Computed values

| compound | symmetry | method | perceptual lightness L* | a* | CIELAB b* (+ yellow, − blue) | C* (CIELAB color) |
|---|---|---|---|---|---|---|
| ZrRhZn4 | F-43m | r2SCAN meta-GGA | 78 | 3 | 2 | 3 |
| Ca2Au7Al3 | P2/m | r2SCAN meta-GGA | 85 | 3 | 15 | 15 |
| CaUP2 | R-3m | r2SCAN meta-GGA | 65 | 5 | -3 | 6 |
| La3Pd2Au | R-3c | r2SCAN meta-GGA | 79 | 5 | 14 | 15 |
| Mg2AgAu | P4/mmm | r2SCAN meta-GGA | 93 | 2 | 3 | 3 |
| NbRuAu | Cmcm | r2SCAN meta-GGA | 82 | 1 | 1 | 1 |
| LaInSn6 | P4/mmm | r2SCAN meta-GGA | 88 | 2 | -1 | 2 |
| TaVMoRu | P4mm | r2SCAN meta-GGA | 83 | 0.00 | 2 | 2 |
| Y4SnGeTe2 | I-4m2 | r²SCAN+rVV10 | 68 | 0.00 | 0.00 | 1 |
| CaPdGe | P-62m | r2SCAN meta-GGA | 80 | -2 | 10 | 10 |
| Zr4Pd3Pt | Pm | r2SCAN meta-GGA | 77 | -1 | 8 | 8 |
| HfZr2Ru3 | P4/mmm | r2SCAN meta-GGA | 76 | 2 | 2 | 3 |
| SrMg5In6 | Cmmm | r2SCAN meta-GGA | 90 | 3 | 2 | 3 |
| ScMg4Cu5 | P4/mmm | r2SCAN meta-GGA | 87 | 0.00 | 2 | 2 |
| Sc5GaGe2 | I4/mcm | r2SCAN meta-GGA | 71 | 6 | 0.00 | 6 |
| TiMnNi2Pt2Al2 | P-4m2 | r2SCAN meta-GGA | 76 | -4 | 2 | 5 |